At the DFT-r2SCAN level, Ca5VO6 in C2/m, #12 (+2% strain along the [010] axis, no transverse cell relaxation) (remark: not the ground state) shows a largest on-site spin moment of 2.418 μ_B, a strain energy of 3.658 meV/atom and a uniaxial stress (+ tensile, − compressive) of 4.427 GPa.

According to r²SCAN+rVV10, NiRe2O8 in P-3m1 (+3% biaxial strain in the (0001) plane) has a largest on-site spin moment of 1.724 μ_B, a strain energy of 7.698 meV/atom and an average in-plane normal stress (+ tensile, − compressive) of 2.682 GPa.